Computed values

* reaction of SiH2F-SiH3 with H2O2/HCl in water (Si-Si bond oxidation, silicon cluster model), 3 further explicit waters, etchant at 1 mol/L, its parts already together, one-step oxidation: LC-ωPBE-D3(BJ)/SMD//B3LYP-D4 (remark: this method missed its lab check) largest free energy barrier at 25 °C measured from the reactants or any preceding minimum 110.7 kJ mol⁻¹, base-10 logarithm of the per-bond Eyring rate in s⁻¹ at 25 °C and a pre-associated etchant concentration of 1 mol L⁻¹ -6.6
* aqueous OH⁻ cleavage of the Sn-O bond in Sn(OH)3-OIn(OH)2(H2O), a cluster model of an oxide of In, Ga, Zn or Sn (e.g. IGZO, ITO), 3 further explicit waters, etchant at 1 mol/L, hydrolysis: PBE0-D3(BJ)/SMD//B3LYP-D4 (remark: this method missed its lab check; the metal has fewer neighbors than in many solids, so may react far more easily than its film; the metal may hold too few waters; ωB97M-V's barriers on metals are below measured ones; forms with a further bridge, which can be much lower, were left out) largest free energy barrier at 25 °C measured from the reactants or any preceding minimum 40.1 kJ mol⁻¹, common logarithm of the transition-state theory (TST) rate per bond per second in 1 molar etchant at 25 °C 5.8
* aqueous cleavage of the Si-Si bond of SiHF-Si on an edge of a ten-atom cage cut from silicon and capped with H, as on a (100) face (a cluster model of silicon) by acid hydrolysis with H3O⁺, 3 further explicit waters, etchant at 1 mol/L, a second alternative to the lowest path found, associative path: ωB97M-V/SMD//B3LYP-D4 (remark: this method missed its lab check; rough, as a constrained structure stands in for a saddle; probably too high, as the hydronium must stay beside the bond) largest free energy barrier at 25 °C measured from the reactants or any preceding minimum 153.6 kJ mol⁻¹
* aqueous H2O2/HCl oxidation of the edge Si(OH)F-Si bond on an H-terminated Si10 cage representing Si(100), 3 further explicit waters, etchant at 1 mol/L, its parts already together, multistep oxidation: PBE0-D3(BJ)/SMD//B3LYP-D4 (remark: this method missed its lab check) largest free energy barrier at 25 °C measured from the reactants or any preceding minimum 64.9 kJ mol⁻¹, base-10 logarithm of the per-bond Eyring rate in s⁻¹ at 25 °C and a pre-associated etchant concentration of 1 mol L⁻¹ 1.4